Ta in place of one Cu atom 4.1 Å below the Cu(111) surface
functional: rev-vdW-DF2
height of Ta above the clean surface's top atoms: -4.06 Å
displacement of Ta from the lattice site: 0.09 Å
distance from Ta to the nearest Cu: 2.58 Å
Bader charge of Ta: 1.02 e
largest displacement of a host atom: 0.13 Å

substitutional Ta at a site 4.3 Å below the Rh(111) surface
functional: rev-vdW-DF2
height of Ta above the clean surface's top atoms: -4.32 Å
displacement of Ta from the lattice site: 0.02 Å
distance from Ta to the nearest Rh: 2.67 Å
Bader charge of Ta: 1.46 e
largest displacement of a host atom: 0.07 Å

Ta substituting for one Mo atom in the first layer of the Mo(100) surface
functional: rev-vdW-DF2
height of Ta above the clean surface's top atoms: 0.10 Å
displacement of Ta from the lattice site: 0.11 Å
distance from Ta to the nearest Mo: 2.60 Å
Bader charge of Ta: 0.33 e
largest displacement of a host atom: 0.03 Å

Al3Ti(110) slab with one Ta atom substituted at the Ti site 1.3 Å below its Al-terminated surface
functional: rev-vdW-DF2
height of Ta above the clean surface's top atoms: -1.28 Å
displacement of Ta from the lattice site: 0.03 Å
distance from Ta to the nearest Al: 2.71 Å
Bader charge of Ta: -0.56 e
largest displacement of a host atom: 0.03 Å

one tantalum atom incorporated in delta-phase Ni2Si at the nickel lattice site 3.8 Å below the (100) surface terminated by nickel, axes b < a < c
functional: rev-vdW-DF2
remark: a whole plane shifted sideways, so it may depend on the slab's size
height of Ta above the clean surface's top atoms: -3.43 Å
displacement of Ta from the lattice site: 0.36 Å
distance from Ta to the nearest Si: 2.50 Å
distance from Ta to the nearest Ni: 2.58 Å
Bader charge of Ta: 0.99 e
largest displacement of a host atom: 0.56 Å

Ta_Al in IrAl(110) (Al/Ir-terminated, site depth 4.4 Å)
functional: rev-vdW-DF2
height of Ta above the clean surface's top atoms: -4.32 Å
displacement of Ta from the lattice site: 0.08 Å
distance from Ta to the nearest Ir: 2.58 Å
distance from Ta to the nearest Al: 3.00 Å
Bader charge of Ta: 1.54 e
largest displacement of a host atom: 0.16 Å

Co/Si-terminated CoSi(100) with one Si atom 0.6 Å below the surface replaced by Ta
functional: rev-vdW-DF2
height of Ta above the clean surface's top atoms: -0.57 Å
displacement of Ta from the lattice site: 0.07 Å
distance from Ta to the nearest Co: 2.36 Å
distance from Ta to the nearest Si: 2.73 Å
Bader charge of Ta: 1.10 e
largest displacement of a host atom: 0.14 Å

Ta in place of one Ru atom in the top plane of the Ru(10-10) surface
functional: rev-vdW-DF2
height of Ta above the clean surface's top atoms: 0.11 Å
displacement of Ta from the lattice site: 0.11 Å
distance from Ta to the nearest Ru: 2.65 Å
Bader charge of Ta: 1.03 e
largest displacement of a host atom: 0.08 Å

substitutional Ta at a top-layer Si site of the Si-terminated tetragonal WSi2(112) surface
functional: rev-vdW-DF2
height of Ta above the clean surface's top atoms: 0.09 Å
displacement of Ta from the lattice site: 0.10 Å
distance from Ta to the nearest Si: 2.63 Å
distance from Ta to the nearest W: 2.64 Å
Bader charge of Ta: 0.76 e
largest displacement of a host atom: 0.14 Å

substitutional Ta at a site 1.5 Å below the W(100) surface
functional: rev-vdW-DF2
height of Ta above the clean surface's top atoms: -1.45 Å
displacement of Ta from the lattice site: 0.03 Å
distance from Ta to the nearest W: 2.55 Å
Bader charge of Ta: 0.66 e
largest displacement of a host atom: 0.07 Å

substitutional Ta at a site 4.5 Å below the Ti(0001) surface
functional: rev-vdW-DF2
remark: magnetic, but relaxed without spin
height of Ta above the clean surface's top atoms: -4.49 Å
displacement of Ta from the lattice site: 0.03 Å
distance from Ta to the nearest Ti: 2.88 Å
Bader charge of Ta: -1.79 e
largest displacement of a host atom: 0.06 Å

Ta substituting for one Si atom in the outermost atomic layer of Si-terminated NbSi2(10-12)
functional: rev-vdW-DF2
height of Ta above the clean surface's top atoms: 0.27 Å
displacement of Ta from the lattice site: 0.69 Å
distance from Ta to the nearest Si: 2.52 Å
distance from Ta to the nearest Nb: 2.59 Å
Bader charge of Ta: 0.27 e
largest displacement of a host atom: 0.18 Å

Ta in place of one Al atom 5.5 Å below the Al-terminated γ-TiAl(110) surface, indices of the four-atom cell
functional: rev-vdW-DF2
height of Ta above the clean surface's top atoms: -5.51 Å
displacement of Ta from the lattice site: 0.03 Å
distance from Ta to the nearest Ti: 2.79 Å
distance from Ta to the nearest Al: 2.83 Å
Bader charge of Ta: -1.10 e
largest displacement of a host atom: 0.07 Å

Ta substituting for one Ir atom 0.7 Å beneath the stepped Ir(211) surface
functional: rev-vdW-DF2
height of Ta above the clean surface's top atoms: -0.64 Å
displacement of Ta from the lattice site: 0.07 Å
distance from Ta to the nearest Ir: 2.63 Å
Bader charge of Ta: 1.49 e
largest displacement of a host atom: 0.05 Å